Calculated properties

According to SevenNet-l3i5 (machine-learned potential), K2SbNbO6 (Pm) (+3% shear strain between [100] and [010]) has an E_strained − E_unstrained of 3.207 meV/atom and a shearing stress (τ) of 2.586 GPa.

According to TPSS, S (Pm-3m) (+1.5% uniaxial strain along [111]) (remark: doubtful: the k-mesh, or the interpolation on it, may be too coarse) has an E_strained − E_unstrained of -0.678 meV/atom and an applied uniaxial stress (σ > 0 for tension) of -0.185 GPa.

At the PET-OMAD-S (machine-learned potential) level, cubic SrTiO3 (Pm-3m) (-2% biaxial strain in the (001) plane) shows an E_strained − E_unstrained of 11.58 meV/atom and a mean biaxial stress (tension positive) of -8.244 GPa.

According to SevenNet-0+D3(BJ) (machine-learned potential), KNbO3 (potassium niobium oxide) (Pm-3m) (-2.25% biaxial strain parallel to (110)) has an E_strained − E_unstrained of 14.83 meV/atom and a mean biaxial stress (tension positive) of -8.349 GPa.

According to MACE-MPA-0 (machine-learned potential), Al2Li3 (R-3m) (+3.6% biaxial strain parallel to (11-20)) has an E_strained − E_unstrained of 12.10 meV/atom and a mean biaxial stress (tension positive) of 3.084 GPa.

According to MACE-MPA-0 (machine-learned potential), Ga2Zn2Au (Ccc2) (-1.5% biaxial strain parallel to (010)) (remark: doubtful: it relaxed to a cell whose proportions differ from the given one's by over 8%) has an E_strained − E_unstrained of 1.930 meV/atom and a mean biaxial stress (tension positive) of -1.158 GPa.

According to DFT-PBEsol, ordered In0.5Ga0.5As (Aem2) (uniaxial ε_[001] = -1.5%, ε⊥ = 0) has an E_strained − E_unstrained of 1.760 meV/atom and an applied uniaxial stress (σ > 0 for tension) of -1.318 GPa.

At the Stillinger-Weber (force field) level, wurtzite CdTe (P63mc) (+1.5% uniaxial strain along [1-100], other dimensions held) shows an E_strained − E_unstrained of 1.178 meV/atom and an applied uniaxial stress (σ > 0 for tension) of 0.722 GPa.

According to MACE-MPA-0 (machine-learned potential), Ti2Zr2HfN5 (R3m) (-1.5% biaxial strain parallel to (0001)) has an E_strained − E_unstrained of 7.115 meV/atom and a mean biaxial stress (tension positive) of -6.939 GPa.

According to DFT-PBEsol, Si2GeO6 (C2) (ε_biax = -3% in the (001) plane, all other strains zero) has an E_strained − E_unstrained of 7.344 meV/atom and a mean biaxial stress (tension positive) of -2.865 GPa.

At the DFT-PBE level, zinc-blende boron monophosphide (F-43m) (-3% biaxial strain parallel to (111)) shows an E_strained − E_unstrained of 31.14 meV/atom and a mean biaxial stress (tension positive) of -15.03 GPa.

At the DFT (LDA) level, VInN2Cl2 (Cm) (-3% biaxial strain parallel to (100)) shows an E_strained − E_unstrained of 13.73 meV/atom and a mean biaxial stress (tension positive) of -4.485 GPa.